Compound; Symmetry; Theory; Modulus of rigidity (G) [GPa]; E-modulus [GPa]
NiIrSn; P63/mmc; r2SCAN meta-GGA; 67; 182
MnCsP; P4/nmm; r²SCAN+rVV10; 21; 50
MnAl3N4; Cm; r2SCAN meta-GGA; 94; 244
BaGeBi2; I-42d; r²SCAN+rVV10; 7; 20